Calculations on monoclinic K2PbSiTe4 [C2/m] (+1.5% biaxial strain in the (001) plane) with r2SCAN yield a density of states N(E) averaged over approximately EF ± 0.2 eV of 0.454 states/eV per atom.
With PBE, we obtain for rhombohedral PtNi2Cu4 [R3m] an enthalpy of formation of 0.0 eV per atom.
Calculations on Ba4HfV3O12 [Cmmm] with r2SCAN yield a net magnetic moment μ of 0.1 μB per atom.
With HSE06@PBE, we obtain for trigonal ordered MgS0.5Se0.5 [P3m1] (at 4 GPa) a calculated energy band gap of 4.0 eV.